Computed values

## Fe₇Pd (No. 139)
HSE results
remark: doubtful: it relaxed to a cell whose proportions differ from the given one's by over 8%
DOS near E_F (about ±0.2 eV): 0.208 states/eV per atom
spin polarization near the Fermi level: 12.84 %
maximum atom-resolved spin moment: 3.362 μ_B

## Ru2CoNiAl4 (P4mm)
mBEEF results
DOS near E_F (about ±0.2 eV): 0.466 states/eV per atom

## Mg4In3Sn (P4/mmm)
HSE12s results
remark: doubtful
DOS near E_F (about ±0.2 eV): 0.342 states/eV per atom

## ScIrFeB₂ (No. 119)
DFT-LDA results
DOS near E_F (about ±0.2 eV): 0.746 states/eV per atom
spin polarization near the Fermi level: -12.46 %
maximum atom-resolved spin moment: 0.400 μ_B

## Co₅Si (No. 65), keeping the Co₅Ge lattice
GGA-PBEsol results
DOS near E_F (about ±0.2 eV): 1.228 states/eV per atom
spin polarization near the Fermi level: -49.38 %
maximum atom-resolved spin moment: 1.348 μ_B
magnetocrystalline anisotropy energy (positive for an easy axis): 0.000 meV atom⁻¹
MCA energy density (+ easy axis, − easy plane): 0.003 MJ/m³
orbital magnetic moment of the most magnetic element: 0.054 μ_B

## Hf₃Zr₂C₄N (No. 160), keeping the Hf₃V₂C₄N lattice
r²SCAN results
DOS near E_F (about ±0.2 eV): 0.139 states/eV per atom

## Pd3Pb4 (C2/m)
MS-B86bl results
DOS near E_F (about ±0.2 eV): 0.438 states/eV per atom

## MoTiCSi (No. 160), under 3 GPa
GGA-PBEsol results
DOS near E_F (about ±0.2 eV): 0.789 states/eV per atom
average Fermi velocity: 3.535 10⁵ m/s